amorphous Ge27Se66S7 / DFT-r2SCAN (remark: a learned potential made the glass) / ε$_s$: 7.54
amorphous Co81Hf10Zr9 / DFT-r2SCAN (remark: a learned potential made the glass) / mass density ρ$_m$: 9.540 g/cm³ / mean coordination: 12.5 / mean bond length ⟨d⟩: 2.629 Å / formation energy: -0.0427 eV per atom
amorphous As8Se57Te35 / r2SCAN+rVV10 (remark: a learned potential made the glass) / mass density ρ$_m$: 4.924 g/cm³ / elastic modulus (E): 15.4 GPa / mean coordination: 2.21 / mean bond length ⟨d⟩: 2.554 Å / formation energy: 0.0806 eV per atom
a-AlHfSiO$_x$N$_y$ (Al:Hf:Si = 38:33:29, O:N = 55:45) / DFT-r2SCAN (remark: a learned potential made the glass) / ε$_s$: 12.2
a-Ge$_{0.06}$As$_{0.24}$Sb$_{0.15}$Se$_{0.55}$ / DFT-HSE06 (remark: a learned potential made the glass) / theoretical band gap excluding tail states: 2.06 eV
a-SiMgO$_x$N$_y$ (Si:Mg = 58:42, O:N = 59:41) / r2SCAN with HSE06's shift (remark: a learned potential made the glass) / theoretical E$_{Tauc}$: 4.94 eV / refractive index n at λ = 633 nm: 1.782
amorphous Nb82La18 oxide / r2SCAN with HSE06's shift (remark: a learned potential made the glass) / theoretical E$_{Tauc}$: 4.22 eV
a-SiAlO$_x$N$_y$ (Si:Al = 92:8, O:N = 54:46) / r2SCAN with HSE06's shift (remark: a learned potential made the glass) / theoretical E$_{Tauc}$: 5.34 eV / refractive index n at λ = 633 nm: 1.758